r²SCAN+rVV10//rev-vdW-DF2 run on Al(MeCp)Cl2 adsorbed on Al-terminated D023-ZrAl3(110) (remark: the same calculation in rev-vdW-DF2 missed its lab check) finished: surface binding energy of the adsorbate, E_b (negative if bound) = -2.36 eV, formation energy referenced to solid Al and gas-phase CH4, HCl and H2 = 2.38 eV
optB88-vdW//rev-vdW-DF2 run on Ir(MeCp)(cod) adsorbed on Ir(211) precovered with 7.7 CO per nm², 1.82 nm² cell, cod: 1,5-cyclooctadiene (remark: the same calculation in rev-vdW-DF2 missed its lab check on clean surfaces; an adsorbate's ring lies on the surface, and has nearly left its metal; it binds differently on the clean surface) finished: shift in adsorption energy vs. the clean surface (positive if weaker) = 2.84 eV
HSE06-D3(BJ)//r²SCAN+rVV10 run on bare wurtzite ZnO(10-10), reaction GaMe3 → GaMe2* + Me* (dissociative adsorption), 1.34 nm² cell (remark: not checked against measurements) finished: E_ads of the unreacted molecule (negative = bound) = -1.81 eV, reaction energy from separated reactants to product = -1.76 eV
r2SCAN meta-GGA run on amorphous mixed oxide of indium, gallium and zinc in the atomic proportions 2:1:1, In atom (bonded to 6 O; 3.44 Å from the defect) at an O vacancy holding two H (charge +2; as one H on metal and a hydroxyl; the missing O was bonded to 1 In, 2 Ga and 1 Zn; nearest metals Ga at 1.7 Å, Zn at 2.0 Å, In at 2.2 Å, Ga at 2.9 Å and In at 3.8 Å) (remark: such values missed their lab check, which had only other elements; a learned potential made the glass) finished: ¹¹⁵In quadrupolar coupling constant C_Q = 197 MHz, electric-field-gradient (EFG) asymmetry η = 0.46
HSE06 on r²SCAN geometries run on amorphous indium-zinc oxide (1:2 In:Zn), Zn atom (neighbours O at 1.87, 1.90, 2.02 and 2.23 Å; nearest metal Zn at 2.86 Å; 2.55 Å from the defect) at an O vacancy (charge +2; the missing O was bonded to 1 In and 3 Zn; nearest metals Zn at 1.8 Å, In at 2.5 Å, Zn at 2.5 Å, Zn at 2.6 Å and In at 3.3 Å) (remark: such values missed their lab check; a learned potential made the glass; includes a lasting rearrangement of the glass; the sign means little, as η is near 1) finished: ⁶⁷Zn quadrupole coupling C_Q (eQV_zz/h) = -35.4 MHz, electric-field-gradient (EFG) asymmetry η = 0.91
ωB97X-D3(BJ) run on transition state of the gas-phase insertion MoCp2Cl2 + SiCl2 → Mo(SiCl3)Cp2Cl, singlet path (remark: spin-contaminated) finished: length of the breaking Mo–Cl bond = 2.97 Å, Mayer bond order for the Mo-Cl bond being cleaved = 0.33, bond-forming Mo···Si distance = 3.22 Å, Mayer bond index for the forming Mo-Si bond = 0.37, bond-forming Si···Cl distance = 2.17 Å, Mayer bond index for the forming Si-Cl bond = 0.90
binary-encounter-Bethe (BEB) theory on G0W0 levels//ωB97X-D3(BJ) run on gaseous NbF5(AsH3), name: (arsine)pentafluoroniobium (remark: not checked against measurements) finished: σ_ion (total, electron impact, 100 eV) = 14.2 Å², σ_ion (total, electron impact, 200 eV) = 12.5 Å², σ_ion (total, electron impact, 500 eV) = 8.02 Å², σ_ion (total, electron impact, 1000 eV) = 5.04 Å²
ωB97X-D3(BJ) run on the reactant complex of the gas-phase ligand exchange IrF6 + Al(N(CH3)2)3 → Ir(N(CH3)2)F5 + Al(N(CH3)2)2F, quartet (remark: spin-contaminated) finished: S − S(separated reactants) at 298 K and 1 bar = -160.5 J/(mol K), F–Al bond length for the shorter additional bond between the two reactants = 1.92 Å, bond order (Mayer) of the shorter extra fluorine–aluminum bond joining the two reactants = 0.55, d(F–Al) of the longer extra bond linking the two reactants = 1.93 Å, MBO(F–Al) for the longer additional inter-reactant bond = 0.55, net Hirshfeld charge on the first reactant moiety = -0.73 e
rev-vdW-DF2 run on SiHCl2 adsorbed on Si-terminated Mo3Si(110) precovered with 3.0 CO per nm², 1.35 nm² cell finished: Bader charge on the adsorbate (net) = -0.40 e, ΔΦ_ads = 0.28 eV, highest-frequency harmonic mode of the adsorbate = 1427 cm^-1
transition-state theory on r²SCAN+rVV10 run on amorphous Y2O3 network, one Ar atom (remark: not checked against measurements; a learned potential made the glass; uncertain by an order of magnitude or more; a real film may be far more permeable; in some cells a lower path may be missing, or the gas only turns or shifts at the saddle, or the barrier is only a lower bound for its path, or one of the path's saddles is unconfirmed, so the barrier may be too low, or what the saddle joins is unconfirmed, or the top is approximate, as no saddle converged) finished: common logarithm of the infinite-dilution permeability in mol m⁻¹ s⁻¹ Pa⁻¹ at T = 25 °C (median of 5 supercells) = -80.3, common logarithm of the infinite-dilution permeability in mol m⁻¹ s⁻¹ Pa⁻¹ at T = 200 °C (median of 5 supercells) = -55.9, common logarithm of the infinite-dilution permeability in mol m⁻¹ s⁻¹ Pa⁻¹ at T = 400 °C (median of 5 supercells) = -43.6
LAK on r²SCAN geometries run on amorphous indium-zinc oxide (1:3 In:Zn), Zn atom (bonded to 3 O; 3.85 Å from the defect) at interstitial H (charge -1; as H on metal; nearest metals Zn at 1.6 Å, In at 1.9 Å, Zn at 2.4 Å, Zn at 3.1 Å and Zn at 3.4 Å) (remark: such values missed their lab check; a learned potential made the glass; usually not the lowest form at this charge) finished: ⁶⁷Zn quadrupole coupling C_Q (eQV_zz/h) = 45.1 MHz
r2SCAN meta-GGA run on Pt substituting for W in amorphous Ni55W45, mean over sites (remark: this method missed its lab check; a learned potential made the glass; only 1 site gave a value; sites were chosen for an easy hop of the host's atom) finished: vacancy-hop activation energy relative to W self-diffusion (migration barrier difference minus binding energy) = -0.66 eV
HISS run on interstitial O atom near the interface of an Al2O3 layer on Ge(001), 0.6 Å into the Ge from interface 2, the lower (001) face of Ge against Al2O3, bonded to 2 Ge at charge 0, bonded to 1 Al + 2 Ge at charge -2 (remark: one site in one model; shallow levels aren't counted) finished: charge state of lowest formation energy over the whole Ge band gap = 0.00 e
PBEsol ΔSCF on r²SCAN geometries run on CuAu-I ordered InGaAs2 (P-4m2), Si on In's site next to interstitial H, In and Ga in alternate (001) planes (the real alloy is mostly random), charge 0, atom: As with 1 Si at 2.39 Å, 2 Ga at 2.51 to 2.52 Å and 1 In at 2.65 Å, 2.4 Å from the defect (remark: such values missed their lab check; one k-point can split like atoms by about 0.3 eV) finished: change in arsenic 3d binding energy from its perfect-crystal value = 0.23 eV
r2SCAN meta-GGA run on interstitial Cl atom in the vicinity of the a-Al2O3/a-InGa3Zn2O8 interface, 1.3 Å into the amorphous InGa3Zn2O8 from interface 2, bonded to 1 Ga + 1 In + 1 Zn at charge +1, bonded to 1 Ga + 1 Zn at charge -1 (remark: one site in one model; shallow levels aren't counted; includes a wider rearrangement of the stack; the defect moves or rebonds away from this site) finished: thermodynamically stable charge state with E_F at the valence band maximum of amorphous InGa3Zn2O8 = 1 e, thermodynamically stable charge state for E_F at the a-InGa3Zn2O8 CBM = -1 e
ωB97M-V/SMD//B3LYP-D4 run on SiON wet-etch step in which H2F3⁻ cleaves the Si-N bond of the model cluster Si(OSiH3)(NH2)2-NHSiH3 in water, 3 further explicit waters, etchant at 1 mol/L, associative path (remark: this method missed its lab check; the change with temperature is unreliable; probably overstates the barrier, as another protonated group would leave first; ωB97M-V's Si-N barriers are far below those from measured etch rates) finished: maximum Gibbs energy rise from the reactants or any minimum to a later transition state at 80 °C = 58.4 kJ/mol, log10 of the Eyring rate constant per bond (s⁻¹) at 80 °C and 1 M etchant = 4.2
r²SCAN+rVV10 run on Si0.5Ge0.5(100)-(2×1), with one H on each dimer atom, S atom (bonded to Si and Ge of the surface) of adsorbed atomic S, coverage 0.82 per nm² (remark: one random arrangement of the alloy; a bond of the surface opens) finished: distance from adsorbate S to the bonded surface Si atom = 2.15 Å, distance from adsorbate S to the bonded surface Ge atom = 2.26 Å, vertical distance above the highest heavy atom of the adsorbate-free surface = 1.4 Å
(RPA+rSE)@PBEsol//r²SCAN+rVV10 run on rearranged form of fluorinated α-Al2O3(1-102), with terminal F and bridging F, after replacing 2.5 O per nm² by 2 F each, reaction O(surface) + 2 HF(g) → 2 F(surface) + H2O(g), 1.22 nm² cell (remark: not checked against measurements; a rebuilt layer, which a real surface needn't reach) finished: mean energy change of the reaction on going from zero to this coverage = -1.89 eV
r²SCAN with HSE06 band edges run on Al₃InP₄ (P4̄3m, #215), Al-site Bi, alloy with ordered site occupancies, growth conditions best suited to forming the defect, μ_Bi − μ_Bi(elemental) = 0 eV, μ_Al − μ_Al(elemental) = -1.49 eV (remark: not checked against measurements) finished: charge-state +2 formation energy (E_F at the VB maximum) = -0.07 eV, charge-state +1 formation energy (E_F at the VB maximum) = 0.47 eV, charge-state 0 formation energy (E_F at the VB maximum) = 1.63 eV, charge-state -1 formation energy (E_F at the VB maximum) = 4.21 eV, charge-state -2 formation energy (E_F at the VB maximum) = 6.84 eV, energy of defect formation with the Fermi level at the gap centre = 1.63 eV
r²SCAN+rVV10 run on five-coordinate site of GaF3(01-12), reaction Ga* + F* + SiH4(g) → GaH* + SiH3F(g) at a top Ga atom (originally bonded to 5 F), 2.01 nm² cell (remark: not checked against measurements; a state may be metastable) finished: energy change on ligand uptake = 0.22 eV
ωB97M-V//ωB97X-D3(BJ) run on gas-phase reaction of ZrF4 with (CH3)3CNH2 to form Zr((CH3)3CNH)F3 by proton transfer and HF elimination (remark: this method missed its lab check on transition metals' reaction enthalpies) finished: enthalpy change of the reaction at 298 K = 97.7 kJ/mol, reaction Gibbs energy Δ_rG at 100 °C and 1 bar = 104.0 kJ/mol, reaction Gibbs energy Δ_rG at 200 °C and 1 bar = 106.3 kJ/mol, reaction Gibbs energy Δ_rG at 300 °C and 1 bar = 108.6 kJ/mol, reaction Gibbs energy Δ_rG at 400 °C and 1 bar = 110.8 kJ/mol
r²SCAN on HSE06 geometries run on monoclinic hafnium dioxide (P2_1/c, no. 14), Nb_Hf–Si_Hf complex, charge -1, spin 1, about C1 symmetry, nucleus: Hf with 7 O at 2.04 to 2.27 Å, 3.3 Å from the atom with the most spin (remark: hardly checked against measurements for such a metal; the isotropic part lacks core polarization) finished: ¹⁷⁷Hf isotropic hyperfine parameter a_iso = 3.48 MHz, dipolar ¹⁷⁷Hf hyperfine coupling constant T (A∥ = a_iso + 2T) = -0.15 MHz
ωB97M-V/C-PCM//B3LYP-D4 with no outer waters run on reaction [Ce(H2O)8]³⁺ + NCS⁻ ⇌ [Ce(NCS)(H2O)7]²⁺ + H2O in aqueous solution, ligand, in any protonation state: thiocyanate (remark: the same calculation in ωB97M-V/SMD missed its lab check) finished: base-10 logarithm of the binding constant K at 25 °C = 6.3
transition-state theory with Eckart tunneling on ωB97M-V//ωB97X-D3(BJ) run on the gas-phase ligand exchange SiCl2(CH2CH3)2 + Zn(C2H5)2 → SiCl(CH2CH3)3 + Zn(C2H5)Cl (remark: not checked against measurements) finished: log10 rate constant (cm3 molecule-1 s-1, 100 °C, high-P limit) = -32.2, log10 rate constant (cm3 molecule-1 s-1, 200 °C, high-P limit) = -28.8, log10 rate constant (cm3 molecule-1 s-1, 300 °C, high-P limit) = -26.6, log10 rate constant (cm3 molecule-1 s-1, 400 °C, high-P limit) = -25.0
r²SCAN+rVV10 + harmonic transition-state theory on rescaled r²SCAN geometries and vibrations run on tetragonal iridium dioxide (P4_2/mnm, no. 136), Cl_i migration, at rest Cl takes a site of O and pushes that atom out, in the fastest direction, along [001] (remark: not checked against measurements; one saddle of the network is mostly a move of host atoms, with an assumed prefactor; an unconverged hop may be higher; a lower path may have been missed; most of the impurity would be trapped at vacancies, so a measured diffusivity would be lower; reaching this path from the most stable site may cost more) finished: log10 of the diffusion coefficient in m²/s at 100 °C = -13.9, log10 of the diffusion coefficient in m²/s at 400 °C = -11.1, log10 of the diffusion coefficient in m²/s at 800 °C = -9.8, effective activation energy of diffusivity, −k_B d(ln D)/d(1/T), at 400 °C = 0.46 eV, base-10 logarithm of the Arrhenius prefactor for diffusion in m²/s at 400 °C = -7.6
r2SCAN meta-GGA run on hexagonal lanthanum(III) oxide (P-3m1, no. 164), Al_La–N_O complex, charge +4, at a 4-fold site of O, C1 symmetry, local vibrational mode: the highest of 6 finished: mode kinetic energy fraction on the defect N = 0.64, squared amplitude of the normalised mass-weighted eigenvector on one O atom at a distance of 1.34 Å from the defect N = 0.24, squared amplitude of the normalised mass-weighted eigenvector on one O atom at a distance of 1.37 Å from the defect N = 0.10, polar angle θ of the displacement relative to c (defect N) = 80 deg
r2SCAN meta-GGA run on amorphous In-Ga oxide (In:Ga = 3:1), H atom (of a hydroxyl; nearest O at 0.990 and 1.70 Å; its O has In at 2.08 Å (which has 5 O), In at 2.24 Å (6 O)) at interstitial H (charge -1; as a hydroxyl; nearest metals In at 2.6 Å, In at 2.6 Å, In at 3.0 Å, In at 3.0 Å and Ga at 3.2 Å) (remark: such values missed their lab check, which had only other elements; a learned potential made the glass; it may ionize in a larger cell; metals trap two of the electrons, and in HSE06 such forms are almost never as stable as charge +1; includes a lasting rearrangement of the glass) finished: ²H quadrupole coupling constant C_Q = 0.216 MHz, electric-field-gradient (EFG) asymmetry η = 0.13
r²SCAN+rVV10 run on an SnS-type monolayer of PbGeSSe (Ge and S above, Pb and Se below), relaxed from a polar start (remark: not checked against measurements; another form is lower than the polar one) finished: Pb–S bond distance, Pb coordination number 5 = 2.66 Å, minimum Pb–Se distance for 5-fold coordinated Pb = 2.86 Å, maximum Pb–Se bond length for Pb with coordination number 5 = 3.22 Å, minimum Ge–S distance for 5-fold coordinated Ge = 2.52 Å, maximum Ge–S bond length for Ge with coordination number 5 = 3.61 Å, Ge–Se bond distance, Ge coordination number 5 = 2.53 Å
rev-vdW-DF2 run on the reaction Si3H8* → SiH3SiH2SiH2* + H* on Si-terminated tetragonal MoSi2(112) precovered with 6.5 Br per nm², 1.24 nm² cell (remark: this method missed its lab check on clean surfaces' barriers; the layer has a lower arrangement that the search missed; the surface itself rearranges; the layer rearranges into a higher form than its reference, and a lower one may exist; it binds differently on the clean surface) finished: change in apparent activation energy relative to the clean surface, both measured from the gas phase = 0.92 eV
HSE06 hybrid DFT run on α-quartz SiO2 (P3221), Ga on Si's site next to interstitial Na, charge +1, spin 1/2, about C1 symmetry, nucleus: O with 1 Si at 1.60 Å and 1 Ga at 1.78 Å, 2.73 Å from the atom with the most spin (remark: HSE06, which gave the structure, may spread the hole too far) finished: ¹⁷O HFC principal value A_ii (lowest in magnitude) = 8.07 MHz, ¹⁷O principal hyperfine coupling constant (middle by magnitude) = 8.41 MHz, largest-magnitude principal value of the ¹⁷O hyperfine tensor = -36.0 MHz, core-polarisation term of the isotropic ¹⁷O HFCC = 12.2 MHz
TASK run on C_Ga centre near the interface of Al2O3-capped GaN(0001), 3.3 Å into the GaN from interface 1, the Ga face, (0001), of GaN against Al2O3 (remark: one site in one model; a metastable level in HSE06; the same calculation in HSE06 missed its lab check) finished: thermodynamic charge-state transition energy (+1/0) from the valence band top of GaN = 2.69 eV, thermodynamic charge-state transition energy (0/-1) from the valence band top of GaN = 3.02 eV
DD-PBE0 on HSE06 geometries run on wurtzite AlN (P63mc), Ge on Al's site next to Zr on Al's site, charge +1, spin 1/2, about Cs symmetry, nucleus: Zr with 5 N at 2.04 to 2.71 Å, part of the defect and with the most spin (remark: hardly checked against measurements for such a metal; this charge is never the stable one; much of the isotropic part may be the PAW potential's error; the isotropic part is numerically unsure by about 3 MHz; the orbital term is left out, and may be large; the isotropic part lacks core polarization) finished: ⁹¹Zr Fermi contact term A_iso = 89.3 MHz